When a La antisite on the Ag site in La3AgSiSe7 in P63 (growth conditions giving the lowest defect formation energy) is calculated with r2SCAN with HSE06 band edges (remark: further charges may be stable), the formation energy in the +2 charge state with the Fermi level at the valence band maximum is -0.53 eV.
We ran r2SCAN+rVV10 with HSE06 band edges on As-site O in chalcopyrite CdGeAs2 in I-42d (growth conditions giving the lowest defect formation energy) and found that its formation energy for EF in the middle of the band gap is 1.66 eV.
We ran HSE06 hybrid DFT on a Zn antisite on the Se site in ordered Mg0.125Zn0.875Se in F-43m (crystallographic site 16e, x/a = 0.63, y/b = 0.63, z/c = 0.63) and found that its photoluminescence linewidth at room temperature for recombination of a valence-band hole with the defect in charge state +1 is 0.42 eV.
When Te-site O in InGeTe3 in P-31m is calculated with HSE06 hybrid DFT (remark: further charges may be stable), the (2+/0) charge transition level above the VBM is 0.02 eV and the (2+/0) charge transition level below the CBM is 1.03 eV.
We ran r2SCAN meta-GGA on the (001) surface of LiSr2Si3 in Fddd (terminated by 2 Sr, with LiSi3 beneath) and found that its workfunction is 3.18 eV.
When hole self-trapping in IrS2 in Pnma is calculated with r2SCAN meta-GGA (remark: no self-trapped carrier was found), the trapping energy is 0.00 eV.
We ran r2SCAN+U on the (110) surface of WSi2O6 in C2/c (ending in O over WO) and found that its sphere-integrated magnetic moment of the topmost tungsten atoms is 0.77 μB.
We ran r2SCAN meta-GGA on the (101) surface of GdAu2Si2 in I4/mmm (Gd-terminated, with Au beneath) and found that its workfunction is 2.74 eV.
We ran r2SCAN+rVV10 on the (10-1) surface of C6H8KN5O2 in C2/c (terminated by a half layer of K, with 2 H beneath, from the bulk band edges) and found that its ionisation energy is 5.83 eV.
When a neutral La vacancy defect in rhombohedral perovskite LaCuO3 (μ_La at the La-rich limit) is calculated with r2SCAN meta-GGA, the E_f (unrelaxed) is 14.21 eV.
We ran r2SCAN+U on a random alloy of Y0.5Gd0.5TiO3 in Pnma and found that its heat of mixing is 0.6 meV per atom, its solid-solution interaction parameter W is 0.012 eV per shared site, its total spin moment per atom is 0.50 Bohr magnetons per atom, its theoretical density is 6.19 g/cc and its V/V_Vegard − 1 is 0.0 %.
When a Zn vacancy defect in ordered Mg0.5Zn0.5Se in I-42d (growth conditions giving the lowest defect formation energy) is calculated with r2SCAN+rVV10 with HSE06 band edges (remark: further charges may be stable), the formation energy for EF in the middle of the band gap is 1.54 eV.
We ran r2SCAN with HSE06 band edges on Ge-site Al in Ag2HgGeS4 in I-42m (growth conditions giving the lowest defect formation energy) (remark: further charges may be stable) and found that its formation energy in the +2 charge state with the Fermi level at the valence band maximum is 1.27 eV, its formation energy in the +1 charge state with the Fermi level at the valence band maximum is 1.02 eV and its formation energy in the -1 charge state with the Fermi level at the valence band maximum is 1.12 eV.
When the (111) surface of double perovskite NiMnIn2O6 (terminated by 3 O, with O beneath) is calculated with r2SCAN+U, the surface formation energy is 1.34 J/m2.
We ran HSE06 hybrid DFT on an interstitial H atom paired with Mg-site Na in B1 MgO (remark: shallow levels aren't counted) and found that its most positive stable net charge is 0 e and its minimum stable charge is -2 e.
When the (100) surface of SrNiGe in Pnma (Ge-terminated, with Sr beneath) is calculated with r2SCAN meta-GGA, the direction-averaged surface stress (tensile positive) is 0.0 N/m.
When the (0001) surface of Ba(ClO4)2·3H2O in P63/m (O3H6-terminated, with O beneath, from the bulk band edges) is calculated with r2SCAN meta-GGA, the electron affinity (EA) is 1.24 eV.
When interstitial Sc in Sc11Nb3O24 in P1 is calculated with HSE06 hybrid DFT (remark: further charges may be stable), the (3+/2+) charge transition level above the VBM is 3.61 eV, the (3+/2+) charge transition level below the CBM is 1.19 eV, the (2+/+) charge transition level above the VBM is 4.36 eV and the (2+/+) charge transition level below the CBM is 0.44 eV.
We ran r2SCAN meta-GGA on Zr2Ru3Si4 in C2/c and found that its dNN(Ru–Si) is 2.35 Å and its dNN(Zr–Si) is 2.70 Å.
When an O vacancy defect paired with Ga-site Be in β-Ga2O3 in C2/m is calculated with HSE06 hybrid DFT (remark: shallow levels aren't counted), the most positive stable net charge is 1 e and the minimum stable charge is -1 e.
When Ca on Al's site next to O on N's site in wurtzite AlN in P63mc is calculated with PBE0, the complex binding energy (Ca_Al^{0} + O_N^{+} -> (Ca_Al-O_N)^{+}, isolated defects minus complex) is 0.93 eV and the complex binding energy (Ca_Al^{-} + O_N^{+} -> (Ca_Al-O_N)^{0}, isolated defects minus complex) is 1.45 eV.
When the (0001) surface of Sc6IrTe2 in P-62m (ending in Sc3Te2 over Sc3Ir and, on the other side, ending in Sc3Ir over Sc3Te2) is calculated with r2SCAN meta-GGA, the γ_avg is 1.21 J/m2 and the mean direction-averaged surface stress (tensile positive) is 0.8 N/m.
When the (010) surface of Cu2ZnSnSe2S2 in Fmm2 (Se-terminated, with 2 Cu beneath, from the bulk band edges) is calculated with HSE06 hybrid DFT, the electron affinity (EA) is 5.19 eV.
We ran r2SCAN with HSE06 band edges on a Ga vacancy defect in NaGaO2 in Pna21 (remark: further charges may be stable) and found that its number of singly occupied orbitals in the +3 charge state is 0.00, its number of singly occupied orbitals in the +2 charge state is 1, its number of singly occupied orbitals in the +1 charge state is 0.00, its number of singly occupied orbitals in the 0 charge state is 1, its number of singly occupied orbitals in the -2 charge state is 1 and its number of singly occupied orbitals in the -3 charge state is 0.00.
When Mg-site Li in MgSnN2 in I-42d is calculated with r2SCAN with HSE06 band edges, the (0/−) charge transition level above the VBM is 0.82 eV and the (0/−) charge transition level below the CBM is 1.36 eV.
When Al-site Sn in sapphire (Al2O3) is calculated with r2SCAN with HSE06 band edges (remark: further charges may be stable), the zero-phonon transition energy for hole capture by the q = -1 defect is 5.86 eV, the relaxation energy E_rel (hole capture, initial charge -1) is 1.38 eV, the average vibrational quantum for hole capture by a center of charge -1 is 77 meV, the HR factor S, lower limit (h⁺ capture, charge state -1) is 17.8, the classical hole capture barrier (q = -1) is 3.63 eV and the emission peak energy for radiative hole capture in charge state -1 is 4.48 eV.
When the (10-10) surface of ScRhGe in P-62m (Sc-terminated, with Ge beneath) is calculated with r2SCAN meta-GGA, the direction-averaged surface stress (tensile positive) is 3.0 N/m.
We ran r2SCAN meta-GGA on the (10-11) surface of PtAuIn2 in P-3m1 (ending in Pt over In and, on the other side, ending in In over Au) and found that its γ_avg is 1.07 J/m2 and its mean direction-averaged surface stress (tensile positive) is 0.3 N/m.
We ran r2SCAN meta-GGA on the (110) surface of Hf4ZrC4 in I4/m (HfC-terminated, with C beneath and, on the other side, Zr-terminated, with HfC beneath) and found that its γ_avg is 2.59 J/m2 and its mean direction-averaged surface stress (tensile positive) is 1.2 N/m.
We ran r2SCAN with HSE06 band edges on a Zr antisite on the Ag site in Ag2Zr(SeO3)2F2 in Cmce (Wyckoff 8d, x = 0.22, y = 0, z = 0) (remark: further charges may be stable) and found that its (3+/2+) charge transition level above the VBM is 1.35 eV, its (3+/2+) charge transition level below the CBM is 2.41 eV, its (2+/+) charge transition level above the VBM is 1.44 eV and its (2+/+) charge transition level below the CBM is 2.32 eV.
We ran DD-RSH-CAM on an interstitial P atom in 2H-WSe2 in P63/mmc and found that its ZPL (e⁻ capture at q = 0) is 1.07 eV, its E_rel (e⁻ capture at q = 0) is 0.07 eV, its emission maximum assuming radiative electron capture by a center of charge 0 is 1.00 eV and its luminescence band width at room temperature for capture of an electron by the defect with charge 0 is 0.14 eV.
When Zr-site Nb in NZP-type RbZr2(PO4)3 is calculated with HSE06 hybrid DFT (remark: further charges may be stable), the (+/0) charge transition level above the VBM is 3.50 eV, the (+/0) charge transition level below the CBM is 2.83 eV, the (0/−) charge transition level above the VBM is 4.75 eV and the (0/−) charge transition level below the CBM is 1.58 eV.